DFT results

Crystal  Case  Theory  Result
gas-phase formation of Ta(SiCl$_3$)Cl$_4$ and SiCl$_4$ from TaCl$_5$ and Si$_2$Cl$_6$ by silylation  -  ωB97X-D3(BJ)  Ta-Si distance (new bond in the first product) 2.56 Å; Ta-Si Mayer bond order (new bond in the first product) 0.85; Hirshfeld charge on the Ta in the first product 0.47 e; Si-Cl distance (new bond in the second product) 2.02 Å; Si-Cl Mayer bond order (new bond in the second product) 1.25; Hirshfeld charge on the Si in the second product 0.34 e
gaseous Ta(SiH3)Cl4  name: tetrachloro(silyl)tantalum  ωB97X-D3(BJ)  Ta-Si distance 2.604 Å; shortest Ta-Cl distance (center to ligand) 2.263 Å; longest Ta-Cl distance (center to ligand) 2.299 Å; smallest Cl-Ta-Cl angle 93 degrees; largest Cl-Ta-Cl angle 159 degrees; smallest Cl-Ta-Si angle 79 degrees